Simulation summary

PBEsol+U+D3(BJ) run on Zn2BiSbO6 (R-3) finished: elastic Debye temperature = 396.1 K
HISS run on Ti3Mo2Pt (P4/mmm), at 4 GPa finished: lowest optical phonon at the zone centre (negative if imaginary) = 47.33 cm⁻¹
HSE run on Sr2PdPtGe6 (Amm2) finished: energy of formation = -0.62 eV per atom
DD-PBE0 run on CaNa2SiSTe3 (Cm), constrained to the CaAg2SiSTe3 lattice finished: theoretical band gap = 2.76 eV
PBEsol+D3(BJ) run on CsAuClF2 (C2/m) finished: energy of formation = -1.48 eV per atom
GGA-PBEsol run on half-Heusler ScPtSb, biaxially strained by -2% in the (110) plane finished: lowest optical phonon at the zone centre (negative if imaginary) = 158.8 cm⁻¹, mean lattice thermal conductivity at 300 K = 14.94 W/(m K), mean lattice thermal conductivity at 300 K with a single isotope of each element = 15.04 W/(m K)
LDA run on ScKTe2 (P-3m1) finished: energy of formation = -1.27 eV per atom
GGA-PBEsol run on CdMg2S2Se (R3m), at 4 GPa finished: lowest optical phonon at the zone centre (negative if imaginary) = 33.93 cm⁻¹
PET-OMat-S+D3(BJ) (machine-learned potential) run on Ca6SnO8 (Fm-3m) finished: bulk modulus = 106 GPa
HSEsol run on Ti2CuGe (P4/mmm), biaxially strained by -0.5% in the (001) plane (remark: without LO-TO splitting) finished: top optical phonon = 348 cm⁻¹
GGA-PBEsol run on NbTaRuC (P-6m2) finished: volume = 13.5 Å³ per atom
rVV10 run on ordered GaTe0.5Se0.25S0.25 (R3m) finished: bulk modulus = 30 GPa